DFT results

r2SCAN gives Pd2ErSi2 in I4/mmm a volumetric mass density of 8.67 g cm⁻³, a formation energy with respect to competing phases of -66 meV/atom and a DOS(EF) of 0.43 per eV per atom.